Crystal  System  Functional  Shortest Al_ads–S_surf bond distance [Å]  Largest change in Al-C bond length on adsorption [Å]
AlEt3 adsorbed on a free monolayer of MoS2, with one top S in 16 missing  coverage 0.72 per nm², intact  r2SCAN+rVV10  2.70  0.025